Relaxed structures from a DFT study of S on Si's site next to interstitial Ni in Si (Fd-3m)

They can include metastable forms and reference structures, such as a clean host or a free molecule. Learned potentials proposed many of the starting structures, and made any amorphous part.

A periodic cell (NiSSi255), relaxed in DD-r2SCAN (8.5% exact exchange):
257
Lattice="-10.8755 10.8755 10.8755 10.8755 -10.8755 10.8755 10.8755 10.8755 -10.8755" pbc="T T T"
Si 10.849 8.383 -8.182
Si 9.554 6.893 -6.866
Si 9.54 12.129 -6.902
Si 6.828 14.91 -6.796
Si 10.852 5.48 -5.481
Si 8.157 8.154 -5.462
Si 8.212 13.519 -5.455
Si 5.438 5.44 -5.434
Si 5.46 16.287 -5.438
Si 4.08 4.075 -4.073
Si 9.516 4.105 -4.097
Si 6.799 6.806 -4.084
Si 12.207 6.791 -4.072
Si 4.076 9.515 -4.074
Si 9.523 9.485 -4.086
Si 6.808 12.217 -4.086
Si 4.082 14.95 -4.076
Si 5.43 2.713 -2.708
Si 10.873 2.739 -2.734
Si 2.718 5.411 -2.696
Si 8.152 5.443 -2.723
Si 13.603 5.446 -2.719
Si 5.438 8.156 -2.718
Si 10.881 8.16 -2.697
Si 2.719 10.877 -2.715
Si 8.174 10.872 -2.724
Si 5.448 13.589 -2.725
Si 2.722 16.315 -2.718
Si 9.52 1.37 -1.37
Si 6.796 4.077 -1.36
Si 12.234 4.086 -1.362
Si 17.665 4.078 -1.366
Si 4.078 6.792 -1.357
Si 9.512 6.794 -1.353
Si 1.362 9.516 -1.353
Si 6.803 9.515 -1.362
Si 4.08 12.239 -1.36
Si 6.795 14.953 -1.36
Si 1.36 4.034 -1.327
Si 1.355 14.978 -1.345
Si 5.432 -0.003 0.018
Si 8.16 2.72 -0.004
Si 13.591 2.721 -0.004
Si 19.015 2.708 -0.016
Si 0.002 5.423 0.002
Si 5.426 5.423 0.001
Si 10.877 5.44 0.003
Si 16.314 5.43 0.008
Si 2.718 8.151 0.002
Si 8.15 8.152 0.005
Si 0.007 10.879 0.008
Si 5.439 10.879 -0.002
Si 10.872 10.875 0.009
Si 2.718 13.606 -0.002
Si 8.152 13.595 0.004
Si -0.002 16.35 0.019
Si 2.693 19.029 0.001
Si 2.701 2.644 0.056
Si 17.632 1.359 1.33
Si 1.253 1.253 1.384
Si 6.805 1.361 1.362
Si 12.234 1.358 1.357
Si 4.07 4.055 1.367
Si 9.518 4.077 1.36
Si 14.95 4.077 1.364
Si 1.359 6.787 1.361
Si 6.788 6.787 1.361
Si 12.235 6.799 1.365
Si -1.344 9.518 1.376
Si 4.077 9.516 1.357
Si 9.508 9.516 1.364
Si 1.361 12.245 1.36
Si 6.786 12.245 1.364
Si -1.361 14.973 1.359
Si 4.058 14.981 1.36
Si 1.289 17.769 1.398
Si 18.978 -0.038 2.638
Si 5.459 -2.715 2.725
Si 10.877 -2.71 2.724
Si 8.165 -0.001 2.716
Si 13.592 -0.003 2.72
Si -0.013 2.714 2.707
Si 5.478 2.748 2.723
Si 10.879 2.718 2.718
Si 16.306 2.713 2.717
Si -2.717 5.423 2.721
Si 2.715 5.423 2.719
Si 8.17 5.449 2.718
Si 13.594 5.438 2.721
Si 0.004 8.15 2.724
Si 5.432 8.152 2.717
Si 10.88 8.165 2.721
Si -2.712 10.879 2.726
Si 2.715 10.879 2.714
Si 8.147 10.88 2.719
Si -0.004 13.608 2.716
Si 5.422 13.614 2.717
Si -2.7 16.35 2.718
Si 2.675 16.356 2.696
Si 2.804 0.028 2.75
Ni 0.642 -0.332 3.362
Si 9.521 -4.076 4.079
Si 14.95 -4.081 4.081
Si 6.814 -1.355 4.088
Si 12.236 -1.36 4.09
Si 17.66 -1.363 4.065
Si 4.148 1.401 4.101
Si 9.523 1.356 4.078
Si 14.95 1.357 4.08
Si 1.359 4.057 4.078
Si 6.823 4.096 4.086
Si 12.236 4.077 4.079
Si -1.359 6.787 4.078
Si 4.072 6.789 4.075
Si 9.524 6.806 4.078
Si -4.073 9.516 4.081
Si 1.354 9.518 4.073
Si 6.788 9.516 4.075
Si -1.359 12.245 4.08
Si 4.067 12.245 4.07
Si 9.513 12.233 4.079
Si -4.065 14.978 4.074
Si 1.352 14.977 4.072
S 2.118 -0.842 4.837
Si 5.437 -5.43 5.447
Si 10.877 -5.438 5.438
Si 8.167 -2.719 5.445
Si 13.593 -2.728 5.449
Si 10.88 0.004 5.447
Si 16.309 -0.008 5.434
Si 2.726 2.717 5.446
Si 8.169 2.717 5.439
Si 13.595 2.718 5.441
Si -0.001 5.423 5.434
Si 5.438 5.438 5.436
Si 10.878 5.438 5.435
Si -2.717 8.151 5.438
Si 2.703 8.151 5.423
Si 8.152 8.158 5.432
Si -5.434 10.877 5.439
Si -0.006 10.879 5.435
Si 5.42 10.879 5.423
Si 10.876 10.872 5.436
Si -2.722 13.606 5.438
Si 2.707 13.608 5.427
Si 8.152 13.596 5.436
Si 0.031 0.028 5.523
Si 5.474 0.003 5.463
Si 2.865 -2.792 5.584
Si 6.811 -4.078 6.807
Si 12.237 -4.094 6.814
Si 9.525 -1.36 6.807
Si 6.824 1.361 6.816
Si 12.235 1.366 6.807
Si -1.352 4.055 6.79
Si 4.082 4.079 6.802
Si 9.521 4.077 6.794
Si -4.077 6.792 6.798
Si 1.355 6.789 6.792
Si 6.791 6.799 6.792
Si 12.237 6.795 6.794
Si -6.794 9.515 6.796
Si -1.363 9.516 6.797
Si 4.05 9.518 6.77
Si 9.51 9.515 6.79
Si -4.08 12.239 6.8
Si 1.35 12.245 6.787
Si 6.779 12.237 6.779
Si 4.072 14.956 6.792
Si 4.18 -1.362 6.9
Si 1.381 1.401 6.868
Si -2.719 5.423 8.146
Si 8.152 5.429 8.143
Si 10.867 8.149 8.147
Si 5.4 8.157 8.12
Si 2.703 10.879 8.14
Si 8.129 10.872 8.129
Si 5.429 13.595 8.149
Si 8.163 -5.445 8.158
Si 5.512 -2.731 8.232
Si 10.881 -2.723 8.164
Si 2.743 0.003 8.193
Si 8.179 0.002 8.176
Si 0.003 2.748 8.198
Si 5.442 2.714 8.162
Si 10.882 2.733 8.168
Si 2.717 5.438 8.158
Si -5.438 8.156 8.158
Si -0.003 8.152 8.151
Si -2.722 10.879 8.159
Si 4.087 -4.078 9.531
Si 9.523 -4.086 9.521
Si 1.369 -1.355 9.534
Si -1.358 1.361 9.525
Si 4.096 1.361 9.544
Si 9.529 1.37 9.529
Si 1.367 4.096 9.543
Si 6.796 4.079 9.516
Si -6.804 6.806 9.519
Si -1.359 6.787 9.508
Si 4.072 6.799 9.511
Si 9.499 6.789 9.5
Si -4.081 9.515 9.523
Si 1.355 9.516 9.508
Si 6.74 9.518 9.46
Si 12.221 9.513 9.504
Si -6.806 12.217 9.527
Si 4.059 12.237 9.499
Si 9.486 12.235 9.477
Si 6.846 -1.352 9.566
Si 8.067 8.132 10.786
Si 10.793 10.838 10.822
Si 5.409 10.872 10.848
Si 2.726 -2.719 10.887
Si 8.186 -2.729 10.906
Si 5.457 0.002 10.899
Si 2.719 2.717 10.889
Si 8.161 2.728 10.88
Si -5.442 5.443 10.872
Si -0.001 5.449 10.89
Si 5.424 5.429 10.872
Si -2.715 8.152 10.87
Si 2.712 8.158 10.871
Si 0 10.88 10.866
Si 9.407 9.462 12.127
Si 9.5 -6.808 12.219
Si 6.801 -4.086 12.243
Si 4.087 -1.36 12.245
Si 1.358 1.356 12.242
Si 6.809 1.37 12.248
Si -1.36 4.077 12.238
Si 4.074 4.077 12.241
Si -4.073 6.794 12.231
Si 1.359 6.806 12.243
Si 6.78 6.789 12.219
Si -6.805 9.485 12.243
Si -1.356 9.516 12.228
Si 4.071 9.515 12.23
Si 5.444 -2.723 13.601
Si 2.727 0.004 13.599
Si -0.002 2.718 13.598
Si 5.448 2.733 13.602
Si -2.717 5.44 13.597
Si 2.716 5.438 13.598
Si 5.428 8.149 13.586
Si -6.791 6.791 14.927
Si 4.094 -4.094 14.957
Si 1.37 -1.36 14.956
Si 4.088 1.366 14.955
Si -4.081 4.086 14.954
Si 1.359 4.077 14.956
Si 2.73 -2.728 16.313
Si 2.721 2.718 16.314
Si 1.361 1.357 17.67
Si -1.356 4.077 17.669
Si 2.714 -0.008 19.029
Si -0.003 2.713 19.026

A periodic cell (NiSSi255, charge +2), relaxed in r2SCAN:
257
Lattice="-10.8885 10.8885 10.8885 10.8885 -10.8885 10.8885 10.8885 10.8885 -10.8885" pbc="T T T"
Si 9.529 9.529 -9.526
Si 10.887 8.167 -8.164
Si 8.17 10.891 -8.167
Si 9.528 6.806 -6.804
Si 14.969 6.806 -6.803
Si 6.812 9.527 -6.809
Si 12.248 9.525 -6.802
Si 5.443 5.444 -5.44
Si 10.889 5.446 -5.443
Si 8.168 8.166 -5.444
Si 13.608 8.164 -5.441
Si 5.467 10.89 -5.438
Si 10.887 10.886 -5.445
Si 9.527 4.086 -4.084
Si 14.98 4.093 -4.083
Si 6.805 6.807 -4.084
Si 12.248 6.802 -4.078
Si 4.105 9.539 -4.075
Si 9.527 9.526 -4.082
Si 6.817 12.254 -4.076
Si 4.072 14.962 -4.073
Si 16.332 2.727 -2.722
Si 2.728 5.435 -2.712
Si 8.167 5.445 -2.723
Si 13.614 5.442 -2.719
Si 5.451 8.162 -2.713
Si 10.888 8.163 -2.719
Si 2.731 10.864 -2.698
Si 8.171 10.886 -2.718
Si 5.446 13.608 -2.721
Si 2.72 16.337 -2.72
Si 4.077 1.364 -1.365
Si 14.969 1.362 -1.362
Si 1.359 4.079 -1.358
Si 6.799 4.087 -1.369
Si 12.249 4.077 -1.357
Si 4.084 6.804 -1.357
Si 9.524 6.803 -1.358
Si 6.808 9.529 -1.357
Si 12.247 9.526 -1.36
Si 4.085 12.261 -1.353
Si 1.363 9.527 -1.332
Si 1.372 14.989 -1.34
Si -0.001 0.002 0.001
Si 2.721 2.72 0.004
Si 8.155 2.709 -0.02
Si 13.627 2.734 0.011
Si 0.004 5.449 -0.002
Si 5.446 5.442 0.003
Si 10.892 5.439 0.002
Si 2.729 8.158 0.014
Si 8.168 8.166 0.004
Si 0 10.89 0.019
Si 5.442 10.884 0.002
Si 2.722 13.613 0.012
Si 8.162 13.605 -0.003
Si -0.006 16.341 0.011
Si 5.441 16.33 -0.001
Si 2.717 19.053 -0.002
Si 12.234 1.345 1.334
Si 6.784 1.369 1.343
Si 9.501 4.072 1.339
Si 1.359 1.361 1.362
Si 17.696 1.361 1.361
Si 4.08 4.085 1.361
Si 14.982 4.094 1.372
Si 1.359 6.803 1.367
Si 6.808 6.804 1.36
Si 12.248 6.808 1.361
Si -1.362 9.527 1.372
Si 4.085 9.527 1.368
Si 9.527 9.53 1.361
Si 1.363 12.253 1.373
Si 6.802 12.25 1.361
Si -1.362 14.975 1.369
Si 4.086 14.975 1.367
Si 1.362 17.697 1.366
Si 16.331 -2.718 2.723
Si 2.717 -0.003 2.722
Si 8.134 -0.028 2.69
Si 13.677 0.024 2.7
Si 0 2.725 2.719
Si 5.437 2.721 2.724
Si 16.35 2.735 2.722
Si 10.922 2.764 2.72
Si -2.718 5.448 2.722
Si 2.722 5.442 2.726
Si 8.171 5.441 2.725
Si 13.623 5.463 2.721
Si 0.002 8.166 2.728
Si 5.448 8.163 2.726
Si 10.89 8.171 2.721
Si -2.723 10.891 2.728
Si 2.725 10.888 2.728
Si 8.164 10.888 2.721
Si -0.001 13.614 2.729
Si 5.444 13.61 2.724
Si -2.725 16.337 2.727
Si 2.721 16.333 2.724
Ni 11.453 0.503 3.621
Si 12.399 -1.532 3.924
Si 9.397 1.465 3.997
Si 6.781 -1.358 4.079
Si -1.359 1.363 4.083
Si 4.074 1.361 4.08
Si 15.007 1.37 4.096
Si -4.074 4.089 4.089
Si 1.359 4.082 4.083
Si 6.798 4.088 4.076
Si 12.259 4.121 4.096
Si -1.361 6.805 4.085
Si 4.082 6.806 4.082
Si 9.527 6.812 4.08
Si -4.084 9.529 4.085
Si 1.362 9.528 4.085
Si 6.805 9.529 4.083
Si 9.524 12.248 4.083
Si -1.362 12.253 4.086
Si 4.085 12.251 4.086
Si 1.362 14.974 4.086
Si 5.457 -5.431 5.44
Si 8.181 -2.709 5.403
Si 5.431 0.003 5.445
Si -2.716 2.724 5.445
Si 2.717 2.72 5.443
Si 13.596 2.711 5.425
Si -0.001 5.443 5.443
Si 5.441 5.446 5.448
Si 16.323 5.436 5.442
Si -2.729 8.16 5.441
Si 2.723 8.167 5.445
Si 8.166 8.169 5.443
Si -0.001 10.89 5.443
Si 5.445 10.89 5.444
Si -2.724 13.614 5.446
Si 2.728 13.618 5.443
Si 8.164 13.608 5.446
Si 13.633 -2.737 5.493
Si 8.147 2.757 5.493
Si 10.889 5.469 5.452
S 10.834 0.122 5.65
Si 6.823 -4.066 6.811
Si 12.248 -4.106 6.811
Si 4.077 -1.362 6.808
Si 1.359 1.357 6.803
Si 6.786 1.361 6.811
Si -1.358 4.083 6.806
Si 4.08 4.08 6.801
Si 9.535 4.112 6.819
Si -4.091 6.799 6.805
Si 1.361 6.803 6.8
Si 6.805 6.809 6.802
Si 12.254 6.819 6.813
Si -6.806 9.531 6.807
Si -1.366 9.524 6.797
Si 4.085 9.529 6.803
Si 9.528 9.528 6.804
Si 6.803 12.249 6.808
Si -4.087 12.251 6.801
Si 1.364 12.254 6.8
Si 9.491 -1.391 6.862
Si 12.275 1.418 6.904
Si 10.889 -8.169 8.168
Si 8.171 -5.444 8.163
Si 5.445 -2.717 8.164
Si 10.921 -2.726 8.176
Si 2.718 0 8.168
Si 8.157 0.03 8.184
Si -0.001 2.716 8.162
Si 5.434 2.729 8.175
Si 10.861 2.755 8.211
Si -2.727 5.44 8.162
Si 2.719 5.44 8.16
Si 8.158 5.457 8.178
Si -5.448 8.164 8.163
Si -0.007 8.161 8.154
Si 5.444 8.169 8.163
Si 10.886 8.174 8.171
Si -2.728 10.883 8.155
Si 2.723 10.892 8.159
Si 8.167 10.89 8.165
Si -5.447 13.608 8.163
Si 0.003 13.612 8.161
Si 9.527 -9.529 9.528
Si 6.806 -6.803 9.527
Si 4.085 -4.083 9.527
Si 9.519 -4.078 9.527
Si 6.805 -1.369 9.533
Si -1.359 1.36 9.529
Si 4.079 1.359 9.53
Si -4.084 4.084 9.528
Si 1.364 4.072 9.517
Si 6.803 4.085 9.531
Si -6.804 6.807 9.529
Si -1.364 6.801 9.519
Si 4.088 6.797 9.514
Si 9.528 6.812 9.533
Si -9.528 9.531 9.53
Si -4.087 9.526 9.52
Si 1.36 9.522 9.505
Si 6.809 9.524 9.523
Si -1.368 12.248 9.506
Si 9.524 1.366 9.558
Si 8.167 -8.164 10.886
Si 5.449 -5.439 10.886
Si 2.723 -2.722 10.886
Si 8.169 -2.719 10.895
Si 0 -0.001 10.889
Si 5.445 0.005 10.889
Si 2.719 2.72 10.89
Si 8.156 2.731 10.904
Si -0.011 5.423 10.868
Si 5.441 5.447 10.891
Si -2.732 8.157 10.877
Si 2.71 8.151 10.861
Si 8.166 8.171 10.893
Si -5.456 10.88 10.878
Si -0.011 10.878 10.858
Si 5.45 10.894 10.879
Si 9.525 -6.802 12.246
Si 4.084 -1.363 12.248
Si 1.36 1.358 12.25
Si -1.364 4.075 12.246
Si 4.086 4.078 12.248
Si -4.086 6.803 12.248
Si 1.372 6.768 12.214
Si 6.805 6.807 12.248
Si -6.813 9.526 12.247
Si -1.362 9.524 12.225
Si 4.089 9.496 12.205
Si 6.806 -4.083 12.253
Si 6.802 1.36 12.257
Si 5.447 -2.717 13.61
Si 2.723 0 13.608
Si -0.004 2.716 13.609
Si 5.442 2.722 13.615
Si -2.729 5.435 13.603
Si 2.72 5.434 13.609
Si -0.023 8.114 13.557
Si -5.454 8.159 13.603
Si 4.088 -4.073 14.977
Si 1.362 -1.359 14.971
Si 4.081 1.359 14.972
Si -4.083 4.081 14.974
Si 1.361 4.073 14.968
Si 6.803 4.085 14.971
Si -1.354 6.781 14.965
Si 4.083 6.802 14.962
Si 2.723 -2.715 16.334
Si -0.001 0 16.331
Si 5.442 0 16.332
Si 2.721 2.717 16.333
Si 0.002 5.429 16.332
Si 1.358 1.36 17.693
Si -1.362 4.077 17.696
Si 4.08 4.08 17.691
Si 2.719 0 19.054

A periodic cell (NiSSi255), relaxed in r2SCAN:
257
Lattice="-10.8885 10.8885 10.8885 10.8885 -10.8885 10.8885 10.8885 10.8885 -10.8885" pbc="T T T"
Si 10.859 8.395 -8.195
Si 9.567 6.904 -6.872
Si 9.551 12.142 -6.911
Si 6.836 14.927 -6.804
Si 10.866 5.487 -5.486
Si 8.166 8.165 -5.468
Si 8.221 13.535 -5.461
Si 5.445 5.446 -5.44
Si 5.466 16.306 -5.444
Si 4.085 4.079 -4.078
Si 9.527 4.11 -4.102
Si 6.807 6.814 -4.088
Si 12.223 6.797 -4.074
Si 4.081 9.526 -4.079
Si 9.533 9.497 -4.089
Si 6.816 12.232 -4.091
Si 4.087 14.968 -4.081
Si 5.437 2.716 -2.712
Si 10.886 2.742 -2.738
Si 2.721 5.418 -2.699
Si 8.162 5.45 -2.726
Si 13.62 5.451 -2.721
Si 5.444 8.166 -2.721
Si 10.894 8.17 -2.7
Si 2.722 10.89 -2.718
Si 8.182 10.886 -2.726
Si 5.454 13.605 -2.728
Si 2.725 16.335 -2.721
Si 9.531 1.371 -1.372
Si 6.804 4.082 -1.362
Si 12.249 4.09 -1.363
Si 17.686 4.083 -1.368
Si 4.082 6.8 -1.359
Si 9.523 6.802 -1.355
Si 1.363 9.527 -1.355
Si 6.811 9.526 -1.362
Si 4.085 12.254 -1.361
Si 6.804 14.971 -1.362
Si 1.361 4.039 -1.33
Si 1.357 14.997 -1.346
Si 5.44 -0.003 0.017
Si 8.17 2.723 -0.004
Si 13.608 2.723 -0.003
Si 19.037 2.711 -0.017
Si 0.002 5.429 0.003
Si 5.432 5.43 0.001
Si 10.89 5.446 0.003
Si 16.333 5.437 0.008
Si 2.721 8.16 0.003
Si 8.16 8.161 0.005
Si 0.007 10.892 0.008
Si 5.445 10.891 -0.002
Si 10.885 10.888 0.01
Si 2.721 13.622 -0.002
Si 8.161 13.611 0.004
Si -0.001 16.371 0.021
Si 2.698 19.053 0
Si 2.704 2.647 0.056
Si 17.652 1.361 1.331
Si 1.255 1.253 1.386
Si 6.814 1.363 1.363
Si 12.249 1.359 1.359
Si 4.075 4.059 1.369
Si 9.53 4.082 1.362
Si 14.967 4.082 1.365
Si 1.36 6.795 1.363
Si 6.797 6.795 1.362
Si 12.25 6.808 1.366
Si -1.346 9.529 1.377
Si 4.082 9.527 1.359
Si 9.519 9.527 1.366
Si 1.362 12.26 1.362
Si 6.794 12.26 1.366
Si -1.362 14.992 1.361
Si 4.063 14.999 1.362
Si 1.294 17.792 1.401
Si 18.999 -0.036 2.641
Si 5.465 -2.719 2.728
Si 10.89 -2.713 2.727
Si 8.175 -0.001 2.72
Si 13.608 -0.003 2.724
Si -0.013 2.716 2.71
Si 10.892 2.721 2.721
Si 16.325 2.717 2.72
Si 5.484 2.751 2.726
Si -2.72 5.429 2.725
Si 2.718 5.429 2.722
Si 13.61 5.444 2.724
Si 8.18 5.455 2.722
Si 0.004 8.159 2.727
Si 5.438 8.162 2.72
Si 10.893 8.175 2.724
Si -2.715 10.892 2.73
Si 2.718 10.892 2.717
Si 8.156 10.893 2.723
Si -0.003 13.624 2.72
Si 5.428 13.63 2.72
Si -2.702 16.371 2.722
Si 2.679 16.376 2.7
Si 2.809 0.03 2.75
Ni 0.635 -0.33 3.358
Si 9.532 -4.081 4.084
Si 14.967 -4.085 4.086
Si 6.823 -1.356 4.093
Si 12.251 -1.361 4.095
Si 17.68 -1.364 4.07
Si 4.153 1.402 4.107
Si 9.534 1.358 4.083
Si 14.968 1.358 4.085
Si 1.36 4.062 4.083
Si 6.831 4.101 4.091
Si 12.251 4.082 4.084
Si -1.36 6.795 4.083
Si 4.077 6.797 4.08
Si 9.535 6.814 4.083
Si -4.078 9.527 4.086
Si 1.355 9.529 4.078
Si 6.796 9.527 4.079
Si 9.524 12.247 4.083
Si -1.361 12.26 4.085
Si 4.072 12.259 4.075
Si -4.069 14.997 4.08
Si 1.354 14.995 4.077
S 2.118 -0.849 4.841
Si 10.89 -5.444 5.445
Si 16.329 -0.007 5.44
Si 8.179 2.72 5.446
Si 13.611 2.721 5.447
Si -0.001 5.429 5.441
Si 5.445 5.444 5.443
Si 10.891 5.445 5.442
Si -2.72 8.16 5.444
Si 2.706 8.16 5.429
Si 8.161 8.167 5.439
Si -5.44 10.89 5.445
Si -0.006 10.892 5.441
Si 5.426 10.891 5.429
Si 10.889 10.885 5.443
Si -2.725 13.622 5.444
Si 2.711 13.624 5.434
Si 8.162 13.612 5.442
Si 5.445 -5.438 5.454
Si 8.177 -2.722 5.452
Si 13.609 -2.732 5.456
Si 0.027 0.03 5.532
Si 5.481 0.003 5.47
Si 10.892 0.004 5.454
Si 2.73 2.721 5.453
Si 2.87 -2.801 5.593
Si 6.819 -4.083 6.815
Si 12.251 -4.1 6.822
Si 9.536 -1.361 6.815
Si 6.833 1.363 6.824
Si 12.25 1.368 6.816
Si -1.354 4.059 6.798
Si 4.087 4.084 6.81
Si 9.533 4.082 6.803
Si -4.082 6.8 6.805
Si 1.357 6.797 6.8
Si 6.8 6.807 6.8
Si 12.252 6.803 6.802
Si -6.802 9.526 6.804
Si -1.364 9.527 6.805
Si 4.055 9.529 6.778
Si 9.522 9.526 6.798
Si -4.084 12.254 6.808
Si 1.352 12.259 6.794
Si 6.787 12.251 6.786
Si 4.077 14.973 6.8
Si 4.184 -1.362 6.906
Si 1.384 1.402 6.876
Si 5.406 8.167 8.129
Si 2.706 10.891 8.149
Si 8.138 10.885 8.138
Si 8.173 -5.452 8.168
Si 5.518 -2.733 8.241
Si 10.894 -2.727 8.174
Si 2.747 0.003 8.204
Si 8.189 0.003 8.187
Si 5.449 2.718 8.172
Si 10.895 2.737 8.178
Si 0.003 2.751 8.207
Si -2.722 5.43 8.155
Si 2.72 5.444 8.168
Si 8.163 5.436 8.154
Si -5.444 8.166 8.167
Si -0.003 8.162 8.161
Si 10.88 8.158 8.157
Si -2.725 10.891 8.168
Si 5.435 13.61 8.158
Si 4.092 -4.083 9.542
Si 9.534 -4.091 9.532
Si 1.371 -1.356 9.545
Si -1.36 1.363 9.536
Si 9.54 1.372 9.541
Si 6.804 4.084 9.527
Si -6.811 6.814 9.53
Si -1.361 6.795 9.519
Si 4.077 6.807 9.523
Si 9.511 6.797 9.512
Si -4.085 9.526 9.534
Si 1.356 9.527 9.519
Si 6.748 9.529 9.471
Si 12.235 9.525 9.515
Si -6.814 12.232 9.539
Si 9.496 12.25 9.486
Si 4.063 12.251 9.51
Si 6.854 -1.353 9.577
Si 4.101 1.363 9.556
Si 1.368 4.101 9.554
Si 8.076 8.143 10.799
Si 10.806 10.852 10.833
Si 2.729 -2.722 10.9
Si 8.195 -2.732 10.918
Si 5.464 0.003 10.912
Si 2.723 2.72 10.902
Si 8.171 2.733 10.894
Si -5.449 5.45 10.885
Si 5.431 5.436 10.885
Si -0.001 5.455 10.903
Si -2.718 8.161 10.883
Si 2.716 8.167 10.884
Si 0 10.893 10.879
Si 5.415 10.885 10.861
Si 9.417 9.478 12.14
Si 9.511 -6.817 12.234
Si -4.078 6.802 12.246
Si 6.789 6.797 12.234
Si -1.357 9.527 12.242
Si 4.075 9.526 12.245
Si 6.809 -4.091 12.257
Si 4.092 -1.361 12.259
Si 1.36 1.358 12.257
Si 6.818 1.372 12.263
Si -1.361 4.082 12.253
Si 4.08 4.082 12.256
Si 1.36 6.814 12.258
Si -6.812 9.497 12.256
Si 5.451 -2.727 13.617
Si 2.731 0.004 13.615
Si -0.002 2.721 13.615
Si 5.455 2.737 13.618
Si -2.72 5.446 13.613
Si 2.719 5.445 13.614
Si 5.434 8.158 13.603
Si -6.797 6.797 14.946
Si 4.099 -4.1 14.974
Si 1.372 -1.361 14.974
Si 4.093 1.368 14.973
Si -4.086 4.09 14.972
Si 1.361 4.082 14.974
Si 2.733 -2.732 16.332
Si 2.724 2.721 16.333
Si 1.362 1.358 17.691
Si -1.358 4.082 17.69
Si -0.003 2.717 19.048
Si 2.717 -0.007 19.051
